Calculated properties

Calculations on the (0 0 1) surface of Pt2Ta in Cmcm, orthorhombic (4.7 Å slab) with DFT-HSE06 yield a work function of 4.75 eV. Calculations on a film with its surfaces parallel to the (11-20) planes of BaCuGeSr (thickness ≈ 9 Å, indices referred to the ordered cell) with DFT (LDA) yield a calculated band gap of 0.00 eV. Calculations on neutral Al(In) (site 2 of 3) in Al5In3N6P2 in P3m1, trigonal (simulation box of 64 atoms) with r2SCAN+D3(BJ) yield a density of states within about 0.4 eV of the Fermi level of 0.052 states/eV per atom. With PBEsol+DMFT, we obtain for FeB in I41/amd a largest lasting moment of a d shell in the paramagnet of 0.856 μB, a largest instantaneous moment of a d shell of 1.865 μB and a mass enhancement of the quasiparticles of 2.469. With DFT-PBEsol, we obtain for Co6Pd in I4/mmm, tetragonal a volume of 11.1 Å³ per atom. With DFT-r2SCAN, we obtain for the (0 1 0) surface of AsGa4InP4 in Cm, monoclinic (5.9 Å slab) an ionization potential of 5.53 eV. With DFT-r2SCAN, we obtain for Sb(Se) in AlGa3SeTe5 in Cm, monoclinic (on 1 of 5 sublattice sites) a substitution energy of 1.51 eV. With WC, we obtain for kotulskite (PdTe) in P63/mmc, hexagonal a density of states within about 0.4 eV of the Fermi level of 0.509 states/eV per atom. Calculations on Zn substituting for Mg (site 1 of 2) in Mg3Sc9O2 in P-3m1 (1 in 6) with DFT-r2SCAN yield a substitution energy of -0.68 eV. Calculations on C(N) (site 1 of 5) in Hf2N5TiV2 in R3m, rhombohedral (on 1 of 20 sublattice sites) with DFT-PBEsol yield a density of states within about 0.4 eV of the Fermi level of 0.403 states/eV per atom, a spin polarisation near the Fermi level of 1.22 % and a largest spin moment on one atom of 0.987 μB. Calculations on the (1 0 0) surface of NSiZr3 in Cmcm, orthorhombic (3.4 Å slab) with r2SCAN+SOC yield a work function of 3.18 eV. Calculations on Ge(Ga) in Ga2InZr2 in P4/mbm, tetragonal (on 1 of 12 sublattice sites) with DFT (LDA) (remark: doubtful: it includes the strain energy of another functional's geometry) yield a substitution energy of 0.02 eV. With DFT-HSE06, we obtain for neutral B(i) in stillwellite-type AsBBaO5 (simulation box of 24 atoms) a largest shift of a host atom of 2.445 Å. Experiment gives Cu2O (Pn-3m) an ionisation energy of 5.4 eV. With vdW-DF3-opt2, we obtain for the (1 0 0) surface of Cu2O in Cmcm, orthorhombic (5.5 Å slab) an ionization potential of 5.00 eV. Calculations on Cl(Te) (site 1 of 2) in BaIn2Te4 in Cccm, orthorhombic (on 1 of 16 sublattice sites) with DFT-r2SCAN yield a lattice constant a of 7.246 Å, a lattice constant b of 12.19 Å, a lattice constant c of 12.29 Å, a mean distance from the doped site to its 2 nearest neighbours of 2.742 Å and a change in volume per atom of -0.707 %. With DFT-PBEsol, we obtain for the (10-10) surface of Co2In3 in P-3m1, trigonal (11.3 Å slab) a net moment of 0.16 μB per atom. Calculations on neutral Al(i) in Al6As5P in P-4m2, tetragonal (48 atoms per supercell, pure elements as reference) with PBEsol+D3 (remark: doubtful: it includes the strain energy of another functional's geometry) yield a defect formation energy of 3.52 eV. With MVS, we obtain for the (1 1 0) surface of Hf5Pd3 in P4/mmm, tetragonal (9.1 Å slab) a density of states within about 0.2 eV of the Fermi level of 0.727 states/eV per atom. With DFT-PBEsol, we obtain for neutral Al(Rh) (site 1 of 2) in Al16Rh7Ti6 in Fm-3m, cubic (simulation box of 29 atoms) a density of states within about 0.4 eV of the Fermi level of 0.399 states/eV per atom. Calculations on AlAs3Ga4InN3 in P1, triclinic with DFT (LDA) (remark: doubtful: it includes the strain energy of another functional's geometry) yield an energy of mixing from InGa4AlN6 and InGa4AlAs6 in the P3 structure of 175.8 meV/atom. With DFT-PBEsol, we obtain for AgTaS3 in Cmcm a density of states within about 0.4 eV of the Fermi level of 0.073 states/eV per atom. With DFT-r2SCAN, we obtain for AuBi2Ca in I4/mmm, tetragonal (remark: without LO-TO splitting) a top optical phonon of 166 cm⁻¹. With DFT-HSE06, we obtain for neutral La(Rh) in Al5LaRh in P4/mmm, tetragonal (28 atoms per supercell, pure elements as reference) (remark: doubtful: it includes the strain energy of another functional's geometry) a defect formation energy of 4.50 eV. Calculations on neutral F(i) in CeO6Ti2 in P-31m, trigonal (simulation box of 27 atoms) with DFT-r2SCAN yield a net spin moment of the cell of 1 μB and a largest spin moment on one atom of 0.461 μB. Calculations on P substituting for Te (next to 6 Ca) in SrCa2Te3 in P-3m1 (8.33% P) with DFT-HSE06 yield a lattice constant a of 4.588 Å, a lattice constant c of 11.04 Å, a mean distance from the doped site to its 6 nearest neighbours of 3.099 Å and a change in volume per atom of -1.636 %. Calculations on AgIn2AsTe2 in I-4m2 with DFT-r2SCAN yield a bulk modulus of 41 GPa. With DFT (LDA), we obtain for the (0 0 1) surface of Mg2RhSr in Cmcm, orthorhombic (12.0 Å slab) a calculated band gap of 0.00 eV. Calculations on S2Te3Zn5 in I-4m2, tetragonal with DFT-HSE06 yield a calculated widest gap near the Fermi level of 2.128 eV and a calculated gap between filled and empty levels of 2.128 eV. Calculations on Ca(Te) in alpha-O2Te in P41212, tetragonal (on 1 of 8 sublattice sites) with DFT-PBEsol yield a substitution energy of -3.52 eV. With DFT-r2SCAN, we obtain for a (11-20) film of Ca2AgAuAs2 (about 9 Å thick, with Cu for the outermost Ag) an electron affinity of 3.41 eV. Calculations on the (010) surface of ScIn3S6 in P21/m (3.8 Å film) with vdW-DF2 yield an electron affinity of 5.23 eV. Calculations on the (11-20) surface of Ga2Ir2LaSr in P-3m1, trigonal (8.6 Å slab) with DFT (LDA) yield a work function of 3.32 eV.